| Formula | System | Method | Remark | Zero-point correction to the adsorption energy before reaction [eV] |
|---|---|---|---|---|
| Si(100) 2×1 with both atoms of every dimer bearing one Cl | etch step (*Ge)SiCl3 + HCl(g) → *GeH + SiCl4(g) (HCl breaking the last Si-Ge back bond; once the site has reacted with 2 Cl2; Ge in place of two of the site's Si neighbours), 1.18 nm² cell | r2SCAN+rVV10 | includes the strain of a crowded layer | 0.03 |
| α-cristobalite SiO$_{2}$(101) with a single-silanol density of 4.9 nm⁻² | reaction O-SiH2(NEt2)* + NH2 → O-SiH(NEt2)* + NH3 (hydrogen abstraction by a radical; following O-H* + SiH2(NEt2)2 → O-SiH2(NEt2)* + HNEt2; the grafted Si is bonded to one O of the surface), 1.63 nm² cell | r2SCAN+rVV10 | no other adsorption site was searched | 0.09 |